Calculated properties

We ran MACE-MPA-0 (machine-learned potential) on Cu3Mg2As (space group R-3m) and found that its volume is 15 Å³ per atom. When Zn3Cd3S2Se4 (space group P3m1) is calculated with r²SCAN+D3(BJ)-ATM, the volume is 24 Å³ per atom. We ran PET-OMat-S+D3(BJ) (machine-learned potential) on GaAl2InTeSe3 (space group Cm) and found that its volume is 27 Å³ per atom. We ran DFT-PBEsol on In3Cu3Au2AgY3 (space group Imm2) and found that its volume is 19 Å³ per atom. When GaBa3O (space group Pm-3m) is calculated with DFT-r2SCAN, the volume is 32 Å³ per atom. When RaSr2Se3 (space group P-3m1) (+1% biaxial strain in the (11-20) plane) is calculated with vdW-DF2, the volume is 36 Å³ per atom. When CsCuC2 (space group P4/mmm) is calculated with rev-vdW-DF2, the volume is 28 Å³ per atom. When HfKO3 (space group C2/m) is calculated with DFT-HSE06, the volume is 14 Å³ per atom. When TaAl3O7 (space group C2221) is calculated with DFT-HSE06, the volume is 10 Å³ per atom. When BiAsSe3 (space group R3m) (at 1 GPa) is calculated with r²SCAN+D3(BJ), the volume is 25 Å³ per atom. When Rb2Cu2HfS4 (space group C222) is calculated with DFT-HSE06, the volume is 25 Å³ per atom. When YAg2KCl6 (space group R-3) is calculated with TM, the volume is 29 Å³ per atom. We ran r²SCAN-L on NiRh2YB (space group P4/mmm) (+1% axial strain in the [100] direction) and found that its volume is 14 Å³ per atom. We ran DFT-r2SCAN on CdPbSrO2Br2 (space group Cm) and found that its volume is 23 Å³ per atom. We ran r²SCAN+SOC on AlTi6Si (space group P-6m2) and found that its volume is 16 Å³ per atom. We ran DFT-PBEsol on WAs2 (tungsten diarsenide) (space group C2/m) (-1% biaxial strain parallel to (001)) and found that its volume is 16 Å³ per atom.